Simulation summary

| Compound | Space group | Method | Result |
|---|---|---|---|
| HfNi2P2 | P-3m1, trigonal | vdW-DF-C09 | formation energy -0.9 eV/atom |
| Y3Sc2AlN6 | P4/mmm, tetragonal | PET-MAD-S 1.6 (machine-learned potential) | lowest optical phonon at the zone centre (negative if imaginary) -318.6 cm⁻¹ |